Calculated properties

Ba2SrB2S6 (C2/m) was studied in HSE06 hybrid DFT, where its calculated smallest valence-to-conduction band separation at the same k-point equals 3.12 eV and its calculated SOC-corrected band gap equals 3.09 eV.
Tl2CdGeS4 (I-42m) was studied in r2SCAN+rVV10, where its hydrostatic pressure coefficient of the energy gap equals -69.7 meV/GPa, its calculated dE_g/d ln V equals 2.43 eV, its calculated logarithmic volume derivative of the minimum direct bandgap equals 2.43 eV and its incompressibility K equals 34.9 GPa.
Within r2SCAN meta-GGA, ZnGe14Si17 (Pm) is found to have a product of resistivity and electron mean free path along the least favourable axis of 875 ×10⁻¹⁶ Ω m².
Ta2InB (P6_3/mmc) was studied in r2SCAN meta-GGA, where its Ta 5d electron count per atom (filled states) equals 3.9, its occupied Ta 5d band center relative to the Fermi level equals -2.73 eV, its In 5s electron count per atom (filled states) equals 1.1, its occupied In 5s band center relative to the Fermi level equals -5.80 eV, its In 5p electron count per atom (filled states) equals 2.2 and its occupied In 5p band center relative to the Fermi level equals -3.24 eV.
Rb2MnI4 (P21/m) was studied in r2SCAN+U+rVV10, where its energy above the convex hull equals 0.0 meV/atom, its mass per unit volume equals 3.99 g cm⁻³ and its spin-orbit-corrected formation energy per atom equals -1.331 eV per atom.
Mg2RhPt (Fm-3m) was studied in r2SCAN meta-GGA, where its N_4d(EF) of Rh in states/(eV·Rh atom) equals 0.57 and its N_5d(EF) of Pt in states/(eV·Pt atom) equals 0.23.
Within r2SCAN+rVV10 shifted to the HSE06 gap, C22H18CuEr2N2O18 (P-1) (remark: 4f levels left out) is found to have a direct absorption edge (α = 1 μm⁻¹) of 4.70 eV, a calculated absorption onset energy minus bandgap of 0.58 eV, a direct absorption edge (α = 10 μm⁻¹) of 5.49 eV, a direct absorption coefficient at 589 nm of 0.00 per μm and a maximum theoretical PV efficiency for a 0.5-micrometer-thick absorber (direct absorption only) of 0.0 %.
Within r2SCAN meta-GGA, Sc2AgIn5 (Pbam) is found to have a dNN(Ag–In) of 2.99 Å and a dNN(Sc–In) of 3.08 Å.
SrScMg2 (P4/mmm) was studied in r2SCAN meta-GGA, where its unscreened Drude plasma energy equals 3.78 eV, its lowest of the three principal unscreened plasma energies equals 2.84 eV, its first (lowest) plasmon energy equals 10.24 eV, its quasi-static Q_LSPR (−ε1/ε2) at 633 nm equals 0.26, its solar absorptance of an opaque sample equals 41 % and its visible light transmittance of a 10 nm film equals 36 %.
Rh3IrSn4 (Pm) was studied in r2SCAN meta-GGA, where its average partial charge on rhodium by Bader partitioning equals -0.67 e, its average partial charge on iridium by Bader partitioning equals -0.99 e and its average partial charge on tin by Bader partitioning equals 0.75 e.
La3CuSnSe7 (P6_3) was studied in r2SCAN+rVV10, where its La 5d electron count per atom (filled states) equals 1.8, its La 4f electron count per atom (filled states) equals 0.2, its centroid of the occupied La 4f PDOS (E_VBM = 0) equals -1.39 eV, its Cu 3d electron count per atom (filled states) equals 9.7, its centroid of the occupied Cu 3d PDOS (E_VBM = 0) equals -1.55 eV and its Sn 5s electron count per atom (filled states) equals 1.2.
Within r2SCAN meta-GGA, CsNaTc2O8 (R-3m) is found to have an E_f of -1.80 eV per atom.